Simulation summary

## epsilon-indium(II) selenide, point defect Mo_In (site 2 of 2), 1/16 substitution
r²SCAN+rVV10 results
remark: doubtful
substitution energy: 2.8 eV